Simulation summary

| Formula | Theory | Result |
|---|---|---|
| simple cubic As | DFT (LDA) | DOS within ~0.4 eV of EF 0.309 states/eV per atom |
| L1₂-ordered AgPt₃ | WC | ⟨vF⟩ 4.204 10⁵ m/s |